{"formula": "one F atom replacing one O atom in amorphous Ga-Zn oxide (Ga:Zn atomic ratio 1:2)", "case": "averaged across sites", "xc": "r2SCAN + transition-state theory", "remark": "a learned potential made the glass; not checked against measurements; a lower hop is often missed; one hop doesn't show how mobile it is", "lg of the lowest-barrier F migration-hop rate in s⁻¹, charge +1, at 100 °C": -9.1, "lg of the lowest-barrier F migration-hop rate in s⁻¹, charge +1, at 250 °C": -2.7, "lg of the lowest-barrier F migration-hop rate in s⁻¹, charge +1, at 400 °C": 0.9}
{"formula": "oxygen interstitial (O_i) in amorphous In-Ga oxide with In:Ga = 1:5", "case": "averaged across sites", "xc": "r2SCAN + transition-state theory", "remark": "a learned potential made the glass; not checked against measurements; a lower hop is often missed", "log10(rate/s⁻¹) of the lowest-barrier onward hop of the spare oxide ion, q = -2, T = 100 °C": 2.0, "log10(rate/s⁻¹) of the lowest-barrier onward hop of the spare oxide ion, q = -2, T = 250 °C": 5.2, "log10(rate/s⁻¹) of the lowest-barrier onward hop of the spare oxide ion, q = -2, T = 400 °C": 7.0}
{"formula": "interstitial H in amorphous In-Al-Zn oxide (In:Al:Zn = 3:1:2)", "case": "mean over sites", "xc": "HSE06 + transition-state theory with r2SCAN prefactors", "remark": "a learned potential made the glass; not checked against measurements; leaves out hops that are too fast for the theory, which lowers the mean", "base-10 logarithm of the transition-state-theory rate (per second) of the lowest-barrier proton migration step to another O, q = +1, 100 °C": 4.3, "base-10 logarithm of the transition-state-theory rate (per second) of the lowest-barrier proton migration step to another O, q = +1, 250 °C": 6.8, "base-10 logarithm of the transition-state-theory rate (per second) of the lowest-barrier proton migration step to another O, q = +1, 400 °C": 8.2}
{"formula": "Cl interstitial in amorphous InGaZnO4 (cooling rate 270 K/ps)", "case": "averaged across sites", "xc": "HSE06 (relaxed in HSE06) + transition-state theory with r2SCAN prefactors", "remark": "a learned potential made the glass; not checked against measurements; a lower hop is often missed; one hop doesn't show how mobile it is", "lg of the lowest-barrier Cl migration-hop rate in s⁻¹, charge -1, at 100 °C": -0.5, "lg of the lowest-barrier Cl migration-hop rate in s⁻¹, charge -1, at 250 °C": 3.3, "lg of the lowest-barrier Cl migration-hop rate in s⁻¹, charge -1, at 400 °C": 5.3}
{"formula": "hydrogen interstitial (H_i) in amorphous Sn-Zn oxide with Sn:Zn = 1:1", "case": "averaged across sites", "xc": "HSE06 (relaxed in HSE06) + transition-state theory with r2SCAN prefactors", "remark": "a learned potential made the glass; not checked against measurements; only 5 of 18 sites gave a value; in r2SCAN it would probably ionise first at most sites; a larger cell would probably lower r2SCAN's barrier at some sites", "common logarithm of the jump frequency in s⁻¹, lowest-barrier step from H on a metal to a hydroxyl group, charge -1, 100 °C": 3.5, "common logarithm of the jump frequency in s⁻¹, lowest-barrier step from H on a metal to a hydroxyl group, charge -1, 250 °C": 6.3, "common logarithm of the jump frequency in s⁻¹, lowest-barrier step from H on a metal to a hydroxyl group, charge -1, 400 °C": 7.9}
{"formula": "H interstitial in amorphous In-Ga-Mg-O (In:Ga:Mg = 1:1:1)", "case": "averaged across sites", "xc": "HSE06 + transition-state theory with r2SCAN prefactors", "remark": "a learned potential made the glass; not checked against measurements; in r2SCAN it would probably ionise first at some sites", "log₁₀ Γ (Γ in s⁻¹), minimum-barrier H hop between metal sites, charge -1, T = 100 °C": 1.7, "log₁₀ Γ (Γ in s⁻¹), minimum-barrier H hop between metal sites, charge -1, T = 250 °C": 5.0, "log₁₀ Γ (Γ in s⁻¹), minimum-barrier H hop between metal sites, charge -1, T = 400 °C": 6.8}
{"formula": "chlorine-on-oxygen substitutional defect in amorphous indium-gallium-zinc oxide (In:Ga:Zn molar ratio of 2:2:1)", "case": "averaged across sites", "xc": "HISS + transition-state theory with r2SCAN prefactors", "remark": "a learned potential made the glass; not checked against measurements; a lower hop is often missed; one hop doesn't show how mobile it is", "lg of the lowest-barrier Cl migration-hop rate in s⁻¹, charge +1, at 100 °C": -3.6, "lg of the lowest-barrier Cl migration-hop rate in s⁻¹, charge +1, at 250 °C": 1.3, "lg of the lowest-barrier Cl migration-hop rate in s⁻¹, charge +1, at 400 °C": 4.0}
{"formula": "an O vacancy in amorphous In-Hf oxide (In:Hf = 5:1)", "case": "mean over sites", "xc": "r2SCAN + transition-state theory", "remark": "a learned potential made the glass; not checked against measurements; leaves out hops that are too fast for the theory, which lowers the mean", "log10 of the vacancy hop rate (s⁻¹), lowest-barrier hop, charge state +2, 100 °C": 4.8, "log10 of the vacancy hop rate (s⁻¹), lowest-barrier hop, charge state +2, 250 °C": 7.0, "log10 of the vacancy hop rate (s⁻¹), lowest-barrier hop, charge state +2, 400 °C": 8.1}
{"formula": "hydrogen interstitial (H_i) in amorphous In-Sb oxide with In:Sb = 5:1", "case": "averaged across sites", "xc": "DD-PBE0 + transition-state theory with r2SCAN prefactors", "remark": "a learned potential made the glass; not checked against measurements", "base-10 logarithm of the transition-state-theory rate (per second) of the lowest-barrier proton migration step to another O, q = +1, 100 °C": 4.8, "base-10 logarithm of the transition-state-theory rate (per second) of the lowest-barrier proton migration step to another O, q = +1, 250 °C": 7.1, "base-10 logarithm of the transition-state-theory rate (per second) of the lowest-barrier proton migration step to another O, q = +1, 400 °C": 8.4}
{"formula": "hydrogen interstitial (H_i) in amorphous In-Sc oxide with In:Sc = 5:1", "case": "averaged across sites", "xc": "HSE06 + transition-state theory with r2SCAN prefactors", "remark": "a learned potential made the glass; not checked against measurements", "base-10 logarithm of the transition-state-theory rate (per second) of the lowest-barrier proton migration step to another O, q = +1, 100 °C": 5.5, "base-10 logarithm of the transition-state-theory rate (per second) of the lowest-barrier proton migration step to another O, q = +1, 250 °C": 7.6, "base-10 logarithm of the transition-state-theory rate (per second) of the lowest-barrier proton migration step to another O, q = +1, 400 °C": 8.8}
{"formula": "substitutional hydrogen on an oxygen site, H_O, in amorphous indium gallium tin oxide (In:Ga:Sn = 4:1:1)", "case": "averaged across sites", "xc": "HISS + transition-state theory with r2SCAN prefactors", "remark": "a learned potential made the glass; not checked against measurements; in r2SCAN it would probably ionise first at some sites", "log₁₀ Γ (Γ in s⁻¹), minimum-barrier H hop between metal sites, charge +1, T = 100 °C": -13.4, "log₁₀ Γ (Γ in s⁻¹), minimum-barrier H hop between metal sites, charge +1, T = 250 °C": -5.8, "log₁₀ Γ (Γ in s⁻¹), minimum-barrier H hop between metal sites, charge +1, T = 400 °C": -1.5}
{"formula": "F interstitial in amorphous In-Ga-Zn-O (In:Ga:Zn = 5:1:6)", "case": "averaged across sites", "xc": "DD-PBE0 + transition-state theory with r2SCAN prefactors", "remark": "a learned potential made the glass; not checked against measurements; a lower hop is often missed; one hop doesn't show how mobile it is", "lg of the lowest-barrier F migration-hop rate in s⁻¹, charge -1, at 100 °C": 0.6, "lg of the lowest-barrier F migration-hop rate in s⁻¹, charge -1, at 250 °C": 4.1, "lg of the lowest-barrier F migration-hop rate in s⁻¹, charge -1, at 400 °C": 6.1}
{"formula": "an O vacancy in amorphous In-Hf-Zn oxide (In:Hf:Zn = 3:1:2)", "case": "mean over sites", "xc": "r2SCAN + transition-state theory", "remark": "a learned potential made the glass; not checked against measurements", "log10 of the vacancy hop rate (s⁻¹), lowest-barrier hop, charge state +2, 100 °C": 5.6}
{"formula": "H interstitial in amorphous In-Ga-Zn-O (In:Ga:Zn = 5:1:3)", "case": "averaged across sites", "xc": "HISS + transition-state theory with r2SCAN prefactors", "remark": "a learned potential made the glass; not checked against measurements", "base-10 logarithm of the transition-state-theory rate (per second) of the lowest-barrier proton migration step to another O, q = +1, 250 °C": 5.9}
{"formula": "substitutional hydrogen on an oxygen site, H_O, in amorphous indium tin zinc oxide (In:Sn:Zn = 3:1:2)", "case": "averaged across sites", "xc": "HISS + transition-state theory with r2SCAN prefactors", "remark": "a learned potential made the glass; not checked against measurements; only 6 of 12 sites gave a value; in r2SCAN it would probably ionise first at some sites", "log₁₀ Γ (Γ in s⁻¹), minimum-barrier H hop between metal sites, charge +1, T = 100 °C": -5.6, "log₁₀ Γ (Γ in s⁻¹), minimum-barrier H hop between metal sites, charge +1, T = 250 °C": -0.2, "log₁₀ Γ (Γ in s⁻¹), minimum-barrier H hop between metal sites, charge +1, T = 400 °C": 2.7}
{"formula": "O vacancy in amorphous In2O3 (in cells of 150 atoms)", "case": "averaged across sites", "xc": "HSE06 (relaxed in HSE06) + transition-state theory with r2SCAN prefactors", "remark": "a learned potential made the glass; not checked against measurements; leaves out hops that are too fast for the theory, which lowers the mean", "log10 of the vacancy hop rate (s⁻¹), lowest-barrier hop, charge state +2, 100 °C": 4.1, "log10 of the vacancy hop rate (s⁻¹), lowest-barrier hop, charge state +2, 250 °C": 6.6, "log10 of the vacancy hop rate (s⁻¹), lowest-barrier hop, charge state +2, 400 °C": 8.0}
{"formula": "one F atom replacing one O atom in amorphous Ga-Zn oxide (Ga:Zn atomic ratio 1:5)", "case": "averaged across sites", "xc": "HISS + transition-state theory with r2SCAN prefactors", "remark": "a learned potential made the glass; not checked against measurements; a lower hop is often missed; one hop doesn't show how mobile it is", "lg of the lowest-barrier F migration-hop rate in s⁻¹, charge +1, at 100 °C": -6.8, "lg of the lowest-barrier F migration-hop rate in s⁻¹, charge +1, at 250 °C": -1.1, "lg of the lowest-barrier F migration-hop rate in s⁻¹, charge +1, at 400 °C": 2.1}
{"formula": "O interstitial in amorphous In-Ga-Zn-O (In:Ga:Zn = 1:1:4)", "case": "averaged across sites", "xc": "HISS + transition-state theory with r2SCAN prefactors", "remark": "a learned potential made the glass; not checked against measurements; it may sooner change its charge at some sites; a lower hop is often missed", "log10(rate/s⁻¹) of the lowest-barrier onward hop of the spare oxide ion, q = -2, T = 100 °C": 3.2, "log10(rate/s⁻¹) of the lowest-barrier onward hop of the spare oxide ion, q = -2, T = 250 °C": 6.0, "log10(rate/s⁻¹) of the lowest-barrier onward hop of the spare oxide ion, q = -2, T = 400 °C": 7.5}
{"formula": "an interstitial H2 molecule in amorphous In-Ga oxide (In:Ga = 1:2)", "case": "mean over sites beside voids", "xc": "r2SCAN + transition-state theory", "remark": "a learned potential made the glass; not checked against measurements", "log10 of the lowest-barrier hop rate per second for H2 migration, charge 0, at 100 °C": -0.6, "log10 of the lowest-barrier hop rate per second for H2 migration, charge 0, at 250 °C": 3.1, "log10 of the lowest-barrier hop rate per second for H2 migration, charge 0, at 400 °C": 5.1}
{"formula": "H interstitial in amorphous In-Ga-Zn-O (In:Ga:Zn = 2:1:1)", "case": "averaged across sites", "xc": "HISS + transition-state theory with r2SCAN prefactors", "remark": "a learned potential made the glass; not checked against measurements; in r2SCAN it would probably ionise first at some sites", "log₁₀ Γ (Γ in s⁻¹), minimum-barrier H hop between metal sites, charge -1, T = 100 °C": 1.6}
{"formula": "an O vacancy holding one H in amorphous In-Sn-Zn oxide (In:Sn:Zn = 1:1:1)", "case": "mean over sites", "xc": "HSE06 + transition-state theory with r2SCAN prefactors", "remark": "a learned potential made the glass; not checked against measurements; in r2SCAN it would probably ionise first at some sites", "common logarithm of the jump frequency in s⁻¹, lowest-barrier step from H on a metal to a hydroxyl group, charge +1, 100 °C": -1.7, "common logarithm of the jump frequency in s⁻¹, lowest-barrier step from H on a metal to a hydroxyl group, charge +1, 250 °C": 2.6, "common logarithm of the jump frequency in s⁻¹, lowest-barrier step from H on a metal to a hydroxyl group, charge +1, 400 °C": 5.0}
{"formula": "O-site vacancy in 1:2 In:Zn amorphous oxide (cation atomic ratio)", "case": "averaged across sites", "xc": "HSE06 + transition-state theory with r2SCAN prefactors", "remark": "a learned potential made the glass; not checked against measurements", "log10 of the vacancy hop rate (s⁻¹), lowest-barrier hop, charge state +2, 100 °C": 6.0, "log10 of the vacancy hop rate (s⁻¹), lowest-barrier hop, charge state +2, 250 °C": 8.0, "log10 of the vacancy hop rate (s⁻¹), lowest-barrier hop, charge state +2, 400 °C": 9.2}
{"formula": "interstitial H in amorphous Ga-Sn-Zn oxide (Ga:Sn:Zn = 1:2:4)", "case": "mean over sites", "xc": "HSE06 + transition-state theory with r2SCAN prefactors", "remark": "a learned potential made the glass; not checked against measurements", "base-10 logarithm of the transition-state-theory rate (per second) of the lowest-barrier proton migration step to another O, q = +1, 100 °C": 4.2, "base-10 logarithm of the transition-state-theory rate (per second) of the lowest-barrier proton migration step to another O, q = +1, 250 °C": 6.8, "base-10 logarithm of the transition-state-theory rate (per second) of the lowest-barrier proton migration step to another O, q = +1, 400 °C": 8.2}
{"formula": "H interstitial in amorphous Al-Sn-Zn-O (Al:Sn:Zn = 1:2:4)", "case": "averaged across sites", "xc": "DD-PBE0 + transition-state theory with r2SCAN prefactors", "remark": "a learned potential made the glass; not checked against measurements", "base-10 logarithm of the transition-state-theory rate (per second) of the lowest-barrier proton migration step to another O, q = +1, 100 °C": 5.4, "base-10 logarithm of the transition-state-theory rate (per second) of the lowest-barrier proton migration step to another O, q = +1, 250 °C": 7.5, "base-10 logarithm of the transition-state-theory rate (per second) of the lowest-barrier proton migration step to another O, q = +1, 400 °C": 8.7}
{"formula": "V_O in amorphous In-Si-Zn-O (In:Si:Zn = 3:1:2 at. ratio)", "case": "averaged across sites", "xc": "r2SCAN + transition-state theory", "remark": "a learned potential made the glass; not checked against measurements", "log10 of the vacancy hop rate (s⁻¹), lowest-barrier hop, charge state +2, 100 °C": 3.7, "log10 of the vacancy hop rate (s⁻¹), lowest-barrier hop, charge state +2, 250 °C": 6.4, "log10 of the vacancy hop rate (s⁻¹), lowest-barrier hop, charge state +2, 400 °C": 7.9}
{"formula": "O interstitial in amorphous In-Ga-Zn-O (In:Ga:Zn = 1:3:2)", "case": "averaged across sites", "xc": "HSE06 + transition-state theory with r2SCAN prefactors", "remark": "a learned potential made the glass; not checked against measurements; it may sooner change its charge at most sites; a lower hop is often missed", "decimal logarithm of the lowest-barrier hop rate per second for the O–O dimer bond shifting to another pair of O, charge 0, at 100 °C": -6.3, "decimal logarithm of the lowest-barrier hop rate per second for the O–O dimer bond shifting to another pair of O, charge 0, at 250 °C": -0.8, "decimal logarithm of the lowest-barrier hop rate per second for the O–O dimer bond shifting to another pair of O, charge 0, at 400 °C": 2.2}